First-principles data

Task: estimate the PET-OMat-S (machine-learned potential) result for TiRuNi2Si8 in P2/m.
Answer: ΔHf -0.28 eV per atom